First-principles data

Zn₅Sb (R32, #155) by DFT-PBE -> mean atomic volume 19.8 Å³ per atom